{"formula": "Ba4AlFeNb2O12", "sg": "Amm2", "case": "+4.5% uniaxial strain along [010], other dimensions held", "xc": "PBEsol+U", "largest atomic spin magnetic moment [Bohr magnetons]": 4.209}
{"formula": "Cu4VO4", "sg": "P-1", "xc": "r2SCAN", "largest atomic spin magnetic moment [Bohr magnetons]": 1.050}
{"formula": "Ni2SeTe", "sg": "P-3m1", "case": "lattice parameters set to Cr2SeTe values", "xc": "PBE", "largest atomic spin magnetic moment [Bohr magnetons]": 0.616}
{"formula": "Eu3Pd6Ge2", "sg": "Im-3m", "xc": "PBE+U", "largest atomic spin magnetic moment [Bohr magnetons]": 6.740}
{"formula": "Sr2HfRuO6", "sg": "I4/m", "xc": "PBEsol", "remark": "doubtful", "largest atomic spin magnetic moment [Bohr magnetons]": 1.058}
{"formula": "hexagonal perovskite RbNiCl3", "xc": "PBE+U", "largest atomic spin magnetic moment [Bohr magnetons]": 1.685, "experiment": "ordered moment 1.6 μB (for Ni, extrapolated to 0 K)"}
{"formula": "MnFeP2Se6", "case": "free-standing 2D crystal, lattice parameters set to MnFeP2S6 values", "xc": "optB86b-vdW", "largest atomic spin magnetic moment [Bohr magnetons]": 3.924}
{"formula": "CuNi2O4", "sg": "Fd-3m", "case": "+1.6% (001) biaxial strain", "xc": "PBEsol", "largest atomic spin magnetic moment [Bohr magnetons]": 0.255, "energy difference ΔE with respect to the unstrained lattice [meV/atom]": 1.698}